Simulation summary

Within PBE, NaNdO2 (I41/amd) is found to have an atomic volume of 15 Å³ per atom.

Sn2Cu (Fm-3m) was studied in PBE+D3(BJ), where its atomic volume equals 22 Å³ per atom.